DFT results

Task: estimate the HSE06 hybrid DFT result for MnTi2B6 (R-3m, no. 166).
Answer: average volume per atom 8.5 Å3/atom

Q: What does r2SCAN meta-GGA give for La3CAs (Pm-3m, no. 221)?
A: The ΔE_f is -0.64 eV/atom.

Q: What does HSE06 hybrid DFT give for GdNi2B2C (I4/mmm)?
A: The average volume per atom is 10.8 Å3/atom.

Task: estimate the HSE06 hybrid DFT result for Al4InP2Sb3 (R3m, no. 160).
Answer: computed band gap E_g 0.26 eV

Task: estimate the r2SCAN meta-GGA result for LuInB2O6 (R-3).
Answer: ΔE_f -2.83 eV/atom

Task: estimate the r2SCAN meta-GGA result for Sn2Zn3Te5 (C2/m, no. 12).
Answer: lowest zone-center optical phonon frequency (negative if imaginary) -70.80 cm⁻¹

Task: estimate the rVV10 result for BiSbTe3 (P2/m, no. 10) (at 0.5 GPa).
Answer: lowest zone-center optical phonon frequency (negative if imaginary) 35.07 cm⁻¹

Task: estimate the rVV10 result for Zr2SnSe3S3 (P1, no. 1).
Answer: ΔE_f -1.09 eV/atom

Q: What does r2SCAN+D3(BJ) give for TeO2 (Aea2, no. 41)?
A: The average DOS within approximately ±0.2 eV of the Fermi level is 0.026 states/eV per atom.

Q: What does r2SCAN+D3(BJ) give for HgB2C8N8 (P-3m1, no. 164) (-3% biaxial strain in the (0001) plane)?
A: The average volume per atom is 15.8 Å3/atom.

Task: estimate the GGA-PBEsol result for IrAgTl2Cl6 (P-3m1, no. 164).
Answer: lowest zone-center optical phonon frequency (negative if imaginary) 26.35 cm⁻¹, relative permittivity ε_r (electronic contribution, averaged over directions) 4.254 and polarization-averaged long-wavelength refractive index 2.063

Q: What does SevenNet-0 (machine-learned potential) give for Fe3WSi2 (P4/mmm, no. 123) (+1.5% uniaxial strain along [100])?
A: The average volume per atom is 11.6 Å3/atom.